{"compound": "tetragonal NbI2", "space_group": "I4/mmm, No. 139", "method": "r2SCAN+rVV10", "computed band gap [eV]": 0.0}
{"compound": "triclinic Mg(ClO4)2·2H2O", "space_group": "P-1, No. 2", "method": "HSE06+D3", "computed band gap [eV]": 7.9}